With r²SCAN, we obtain for Pd₁₂AgBi₃ (P4/mmm) an abs. cross section per particle volume (small sphere in water, 400–700 nm) of 13 μm²/μm³ and an abs. cross section per particle volume (small sphere in water, 700–1350 nm) of 3.1 μm²/μm³.
Calculations on Ca2Zn5In (Cmcm) with r²SCAN yield an abs. cross section per particle volume (small sphere in water, 400–700 nm) of 22 μm²/μm³ and an abs. cross section per particle volume (small sphere in water, 700–1350 nm) of 3.7 μm²/μm³.
Calculations on Ca₃La₂Rh₂ (C2/m) with r²SCAN yield an abs. cross section per particle volume (small sphere in water, 400–700 nm) of 22 μm²/μm³ and an abs. cross section per particle volume (small sphere in water, 700–1350 nm) of 6.8 μm²/μm³.
Calculations on ScRu₄Sn₆ (I4̄2m) with r²SCAN yield an abs. cross section per particle volume (small sphere in water, 400–700 nm) of 10 μm²/μm³ and an abs. cross section per particle volume (small sphere in water, 700–1350 nm) of 4.3 μm²/μm³.
With r2SCAN+rVV10, we obtain for Ca₂As₂Te (I4/mmm) an abs. cross section per particle volume (small sphere in water, 400–700 nm) of 34 μm²/μm³ and an abs. cross section per particle volume (small sphere in water, 700–1350 nm) of 1.4 μm²/μm³.
With r²SCAN, we obtain for SrCu₅Ga₇ (Imm2) an abs. cross section per particle volume (small sphere in water, 400–700 nm) of 11 μm²/μm³ and an abs. cross section per particle volume (small sphere in water, 700–1350 nm) of 3.0 μm²/μm³.
Calculations on Y₂NiGa₁₀ (I4/mmm) with r²SCAN yield an abs. cross section per particle volume (small sphere in water, 400–700 nm) of 9.8 μm²/μm³ and an abs. cross section per particle volume (small sphere in water, 700–1350 nm) of 3.8 μm²/μm³.
With r²SCAN, we obtain for Ba₂AuZn₆Ga (C2/m) an abs. cross section per particle volume (small sphere in water, 400–700 nm) of 15 μm²/μm³ and an abs. cross section per particle volume (small sphere in water, 700–1350 nm) of 4.5 μm²/μm³.
With r²SCAN, we obtain for La₂PdCuZn₄ (Amm2) an abs. cross section per particle volume (small sphere in water, 400–700 nm) of 16 μm²/μm³ and an abs. cross section per particle volume (small sphere in water, 700–1350 nm) of 5.5 μm²/μm³.
With r²SCAN, we obtain for Ti₅SiB₂ (I4/mcm) an abs. cross section per particle volume (small sphere in water, 400–700 nm) of 14 μm²/μm³ and an abs. cross section per particle volume (small sphere in water, 700–1350 nm) of 5.6 μm²/μm³.
With r²SCAN, we obtain for Ti₄IrC₂ (Cmcm) an abs. cross section per particle volume (small sphere in water, 400–700 nm) of 12 μm²/μm³ and an abs. cross section per particle volume (small sphere in water, 700–1350 nm) of 4.4 μm²/μm³.
With r²SCAN, we obtain for AuCd3 (P63cm) an abs. cross section per particle volume (small sphere in water, 400–700 nm) of 7.5 μm²/μm³ and an abs. cross section per particle volume (small sphere in water, 700–1350 nm) of 3.7 μm²/μm³.
Calculations on Pt₂Au₃ (R3̄m) with r²SCAN yield an abs. cross section per particle volume (small sphere in water, 400–700 nm) of 19 μm²/μm³ and an abs. cross section per particle volume (small sphere in water, 700–1350 nm) of 3.1 μm²/μm³.
Calculations on Ag₈Zn₄In (C2/m) with r²SCAN yield an abs. cross section per particle volume (small sphere in water, 400–700 nm) of 17 μm²/μm³ and an abs. cross section per particle volume (small sphere in water, 700–1350 nm) of 1.8 μm²/μm³.
With r²SCAN, we obtain for ZrCuGa (Imm2) an abs. cross section per particle volume (small sphere in water, 400–700 nm) of 16 μm²/μm³ and an abs. cross section per particle volume (small sphere in water, 700–1350 nm) of 6.7 μm²/μm³.
Calculations on YPdSi₂ (Pnma) with r²SCAN yield an abs. cross section per particle volume (small sphere in water, 400–700 nm) of 14 μm²/μm³ and an abs. cross section per particle volume (small sphere in water, 700–1350 nm) of 4.9 μm²/μm³.
Calculations on Ca₃Au₂Pb₃ (P6̄2m) with r²SCAN yield an abs. cross section per particle volume (small sphere in water, 400–700 nm) of 23 μm²/μm³ and an abs. cross section per particle volume (small sphere in water, 700–1350 nm) of 2.7 μm²/μm³.
Calculations on LiRh2Zn3 (Cmmm) with r²SCAN yield an abs. cross section per particle volume (small sphere in water, 400–700 nm) of 23 μm²/μm³ and an abs. cross section per particle volume (small sphere in water, 700–1350 nm) of 6.0 μm²/μm³.
With r²SCAN, we obtain for YSc₂Se₃ (Immm) an abs. cross section per particle volume (small sphere in water, 400–700 nm) of 42 μm²/μm³ and an abs. cross section per particle volume (small sphere in water, 700–1350 nm) of 9.5 μm²/μm³.
Calculations on Hf₆Rh₅Pd (Immm) with r²SCAN yield an abs. cross section per particle volume (small sphere in water, 400–700 nm) of 23 μm²/μm³ and an abs. cross section per particle volume (small sphere in water, 700–1350 nm) of 5.4 μm²/μm³.
Calculations on Ba₃Cu₂Sb₄ (C2/m) with r2SCAN+rVV10 yield an abs. cross section per particle volume (small sphere in water, 400–700 nm) of 12 μm²/μm³ and an abs. cross section per particle volume (small sphere in water, 700–1350 nm) of 7.4 μm²/μm³.
Calculations on Ti₃Ir₂Zn (P3̄m1) with r²SCAN yield an abs. cross section per particle volume (small sphere in water, 400–700 nm) of 13 μm²/μm³ and an abs. cross section per particle volume (small sphere in water, 700–1350 nm) of 4.8 μm²/μm³.
With r²SCAN, we obtain for Sr₂Pd₂Ge (C2/c) an abs. cross section per particle volume (small sphere in water, 400–700 nm) of 27 μm²/μm³ and an abs. cross section per particle volume (small sphere in water, 700–1350 nm) of 5.5 μm²/μm³.
With r²SCAN, we obtain for Ac₂IrHg (R3̄m) an abs. cross section per particle volume (small sphere in water, 400–700 nm) of 22 μm²/μm³ and an abs. cross section per particle volume (small sphere in water, 700–1350 nm) of 5.1 μm²/μm³.
Calculations on Y₂MgGa (P4/mmm) with r²SCAN yield an abs. cross section per particle volume (small sphere in water, 400–700 nm) of 17 μm²/μm³ and an abs. cross section per particle volume (small sphere in water, 700–1350 nm) of 4.0 μm²/μm³.
With r²SCAN, we obtain for V₂CoRh (P4/mmm) an abs. cross section per particle volume (small sphere in water, 400–700 nm) of 8.3 μm²/μm³ and an abs. cross section per particle volume (small sphere in water, 700–1350 nm) of 3.7 μm²/μm³.
Calculations on SrAg₆P₂ (P4/mmm) with r²SCAN yield an abs. cross section per particle volume (small sphere in water, 400–700 nm) of 21 μm²/μm³ and an abs. cross section per particle volume (small sphere in water, 700–1350 nm) of 8.8 μm²/μm³.
Calculations on LiTb₅Sn₃ (P6₃/mcm) with r²SCAN yield an abs. cross section per particle volume (small sphere in water, 400–700 nm) of 17 μm²/μm³ and an abs. cross section per particle volume (small sphere in water, 700–1350 nm) of 5.6 μm²/μm³.
With r²SCAN, we obtain for Cr2GeC MAX phase (P63/mmc) an abs. cross section per particle volume (small sphere in water, 400–700 nm) of 12 μm²/μm³ and an abs. cross section per particle volume (small sphere in water, 700–1350 nm) of 4.6 μm²/μm³.
Calculations on YScCu₂Ga₂ (P3̄m1) with r²SCAN yield an abs. cross section per particle volume (small sphere in water, 400–700 nm) of 23 μm²/μm³ and an abs. cross section per particle volume (small sphere in water, 700–1350 nm) of 6.0 μm²/μm³.
Calculations on Sr2Al2Ge2P (C2/m) with r²SCAN yield an abs. cross section per particle volume (small sphere in water, 400–700 nm) of 12 μm²/μm³ and an abs. cross section per particle volume (small sphere in water, 700–1350 nm) of 4.1 μm²/μm³.
Calculations on CaLaMg₂ (P4/mmm) with r²SCAN yield an abs. cross section per particle volume (small sphere in water, 400–700 nm) of 24 μm²/μm³ and an abs. cross section per particle volume (small sphere in water, 700–1350 nm) of 6.2 μm²/μm³.